{"formula": "ordered Hf0.5Zr0.5N", "sg": "P-3m1", "case": "neutral missing nitrogen atom (next to 3 Hf and 3 Zr), 32-atom supercell, referenced to the pure elements", "xc": "SevenNet-l3i5 (machine-learned potential)", "formation energy [eV]": 3.26}
{"formula": "BAlSb2", "sg": "R3m", "case": "neutral missing aluminum atom, 28-atom supercell, referenced to the pure elements", "xc": "LDA", "remark": "doubtful: it includes the strain energy of another functional's geometry", "formation energy [eV]": 1.18}
{"formula": "GaBAs2", "sg": "R3m", "case": "neutral As-on-Ga antisite, 28-atom cell, from the pure elements", "xc": "PBE+D3(BJ)", "remark": "doubtful: it includes the strain energy of another functional's geometry", "formation energy [eV]": 1.83}
{"formula": "BeGeAsP", "sg": "Pm", "case": "neutral germanium interstitial, 32-atom supercell, referenced to the pure elements", "xc": "GGA-PBE", "formation energy [eV]": 2.94}
{"formula": "GeBiTe2", "sg": "R-3m", "case": "neutral tellurium-on-germanium antisite defect, 28-atom supercell, referenced to the pure elements", "xc": "GGA-PBE", "remark": "doubtful: it includes the strain energy of another functional's geometry", "formation energy [eV]": 0.55}
{"formula": "tantalum diselenide (TaSe2)", "sg": "P6_3/mmc", "case": "neutral interstitial oxygen atom, 24-atom cell, Se-rich growth conditions", "xc": "SCAN", "remark": "doubtful: it includes the strain energy of another functional's geometry", "formation energy [eV]": -1.51}
{"formula": "AlCu2Ag2", "sg": "I4mm", "case": "neutral missing copper atom (8-fold site), 25-atom supercell, referenced to the pure elements", "xc": "LAK", "remark": "doubtful: it includes the strain energy of another functional's geometry", "formation energy [eV]": 0.07}
{"formula": "W2NbHfC3", "sg": "R3m", "case": "neutral carbon interstitial, 28-atom supercell, referenced to the pure elements", "xc": "GGA-PBE", "formation energy [eV]": -0.13}
{"formula": "4H-Ag", "sg": "P63/mmc", "case": "neutral Ag vacancy (site 1 of 2), 36-atom cell, from the pure elements", "xc": "EAM (force field)", "formation energy [eV]": 0.97}
{"formula": "layered LCO", "sg": "R-3m", "case": "neutral missing oxygen atom, 28-atom supercell, referenced to the pure elements", "xc": "BLYP", "formation energy [eV]": 3.33}
{"formula": "Mo4S3Se5", "sg": "P3m1", "case": "neutral S vacancy (site 1 of 3), 36-atom cell, from the pure elements", "xc": "r²SCAN", "remark": "doubtful: it includes the strain energy of another functional's geometry", "formation energy [eV]": 3.20}
{"formula": "ordered ZnS0.5Se0.5", "sg": "P3m1", "case": "neutral missing sulfur atom (site 1 of 3), 48-atom supercell, referenced to the pure elements", "xc": "LDA", "remark": "doubtful: it includes the strain energy of another functional's geometry", "formation energy [eV]": 4.97}
{"formula": "GeBrI", "sg": "P3m1", "case": "neutral missing iodine atom, 27-atom supercell, referenced to the pure elements", "xc": "rev-vdW-DF2", "remark": "doubtful", "formation energy [eV]": 2.67}
{"formula": "Hf4CN2", "sg": "I4/mmm", "case": "neutral missing carbon atom, 35-atom supercell, referenced to the pure elements", "xc": "r²SCAN", "formation energy [eV]": 2.57}
{"formula": "Hf2N2O", "sg": "I4/mmm", "case": "neutral missing nitrogen atom, 25-atom supercell, referenced to the pure elements", "xc": "r²SCAN", "remark": "doubtful", "formation energy [eV]": 4.89}
{"formula": "YSc3InN5", "sg": "Imm2", "case": "neutral Sc vacancy (site 3 of 3), 30-atom cell, from the pure elements", "xc": "GGA-PBEsol", "formation energy [eV]": 8.92}
{"formula": "defect chalcopyrite cadmium gallium selenide", "case": "neutral missing cadmium atom, 35-atom supercell at +3% equibiaxial strain parallel to (001), pure elements as reservoirs", "xc": "LDA", "remark": "doubtful: it includes the strain energy of another functional's geometry", "formation energy [eV]": 3.13}
{"formula": "zinc blende indium(III) nitride", "case": "neutral missing indium atom, 32-atom cell, N-rich growth conditions", "xc": "r²SCAN", "remark": "doubtful", "formation energy [eV]": 6.16}
{"formula": "ZnCu7", "sg": "P2/m", "case": "neutral missing copper atom (site 4 of 5), 32-atom cell, Zn-rich growth conditions", "xc": "GGA-PBEsol", "formation energy [eV]": 1.13}
{"formula": "w-BN", "sg": "P63mc", "case": "neutral B interstitial, 36-atom cell, N-rich", "xc": "BLYP", "remark": "doubtful: it includes the strain energy of another functional's geometry", "formation energy [eV]": 15.11}
{"formula": "CuAu-I Al0.5In0.5As", "case": "neutral missing arsenic atom, (001) biaxial strain ε = +2.4% (indexed on the ordered crystal's axes), 32 atoms per cell, elemental reference states", "xc": "MACE-MPA-0+D3(BJ) (machine-learned potential)", "formation energy [eV]": 2.53}
{"formula": "HfZr3O8", "sg": "Pmm2", "case": "neutral Hf-on-Zr antisite (site 1 of 2), 24-atom cell, from the pure elements", "xc": "MACE-MPA-0+D3(BJ) (machine-learned potential)", "formation energy [eV]": -0.62}
{"formula": "B1 scandium monosulfide", "case": "neutral missing scandium atom, 32-atom cell, S-rich growth conditions", "xc": "MACE-MPA-0 (machine-learned potential)", "formation energy [eV]": -2.67}
{"formula": "lithium fluoride (LiF)", "sg": "I4/mmm", "case": "neutral missing fluorine atom, +0.5% biaxial (001) strain, 32-atom supercell, F-rich conditions", "xc": "GGA-PBE", "formation energy [eV]": 7.02}